Calculated properties

formula  space group  method  theoretical direct band gap [eV]  theoretical Eg^SOC [eV]
cesium sodium zinc phosphide (CsNaZn2P2)  P-3m1  DFT-HSE06  1.57  1.32